| crystal | symmetry | system | theory | result |
|---|---|---|---|---|
| AuCuAlInTe4 | C2 | - | DFT-r2SCAN | unit-cell parameter a 8.805 Å; cell length b 12.46 Å; unit cell dimension c 6.226 Å; D$_{calc}$ 6.274 g/cm3; nearest-neighbor distance averaged over all atoms 2.648 Å; average nearest-neighbor distance around In (CN = 4) 2.814 Å |
| trigonal K$_3$V$_5$O$_{14}$ | P31m, no. 157 | Sn$_\text{V}$ defect (4-fold site), 1 out of 10 | DFT-r2SCAN | unit-cell parameter a 8.670 Å; unit cell dimension c 5.224 Å; ⟨d$_{NN}$⟩ (dopant site, 4-fold coordination) 1.950 Å; ΔV$_{atom}$/V$_{atom}$ 3.777 % |
| tetragonal TiPd$_2$Zn$_3$ | P4mm, no. 99 | Ag$_\text{Zn}$ defect (next to 5 Pd, 1 Ti and 8 Zn), 1 out of 12 | DFT-PBEsol | unit-cell parameter a 3.182 Å; unit cell dimension c 8.533 Å; ⟨d$_{NN}$⟩ (dopant site, 14-fold coordination) 2.871 Å; ΔV$_{atom}$/V$_{atom}$ 1.087 % |
| rhombohedral Mg$_4$Zn$_3$ | R$\bar{3}$, no. 148 | Cu$_\text{Mg}$ defect (next to 8 Mg and 6 Zn), 1 out of 16 | DFT-r2SCAN | unit-cell parameter a 12.25 Å; unit cell dimension c 5.665 Å; ⟨d$_{NN}$⟩ (dopant site, 14-fold coordination) 2.980 Å; ΔV$_{atom}$/V$_{atom}$ -2.909 % |